VSbF₅ in C2/c was studied in r2SCAN+U, where its elastic constant (C46) equals -3.7 GPa. La4Ni5Cu2 in P2/m was studied in r2SCAN meta-GGA, where its mean interband ε2 from 800 to 2500 nm equals 34. Within r2SCAN meta-GGA, Sc₆PTe₃S₂ in C2/m is found to have a plasma frequency of 2.75 eV, a rms Fermi velocity of 3.91 ×10⁵ m/s, a resistivity times mean free path of 26.8 ×10⁻¹⁶ Ω m², a lowest plasma frequency of 1.50 eV, a highest plasma frequency of 3.26 eV and a resistivity times mean free path along best axis of 19.6 ×10⁻¹⁶ Ω m². Within r2SCAN meta-GGA, Cu₅Zn₂ in C2/c is found to have a mean Bader charge (Cu) of -0.08 e and a mean Bader charge (Zn) of 0.19 e. RbPr2CuS4 in Cmcm was studied in HSE06 hybrid DFT (remark: 4f levels left out), where its calculated band gap equals 1.8 eV. La₂Al₃ in Cmce was studied in r2SCAN meta-GGA, where its reflectance (450 nm) equals 58 %, its reflectance (550 nm) equals 62 %, its reflectance (633 nm) equals 57 % and its reflectance (650 nm) equals 57 %. YRh₂Pt in R3̄m was studied in r2SCAN meta-GGA, where its unscreened plasma energy of free electrons equals 3.41 eV, its least unscreened plasma energy over polarisations equals 3.32 eV, its lowest plasmon equals 9.85 eV, its plasmonic quality −ε1/ε2 at 633 nm equals 0.32, its sunlight absorbed by an opaque piece equals 33 % and its daylight through a 10 nm film equals 19 %. AgZnInTe3 in Cm was studied in r2SCAN+rVV10, where its distance to the next valence band equals 0.27 eV. Within HSE06 hybrid DFT, Li3Cr2(PO4)2F2 in P-1 is found to have a sizes of the largest moments within atomic spheres (Cr) of 3.16 μB. Within r2SCAN+rVV10, Tl₂TiI₂Br₄ in I4/mmm is found to have a quadrupole coupling size (Br) of 105 MHz and a highest NQR line (Br) of 54.0 MHz. Li₄ZrIrO₆ in C2 was studied in r2SCAN shifted to the HSE06 gap, where its calculated onset above band gap equals 0.14 eV, its onset of direct absorption at 10 per μm equals 2.53 eV, its direct absorption at 589 nm equals 4.5 per μm and its efficiency of an ideal solar cell 0.5 μm thick by direct absorption equals 20.8 %. Within r2SCAN+U+rVV10, NaMnBr₂Cl in Cmcm is found to have a mean Bader charge (Na) of 0.89 e, a mean Bader charge (Mn) of 1.40 e, a mean Bader charge (Br) of -0.75 e and a mean Bader charge (Cl) of -0.80 e.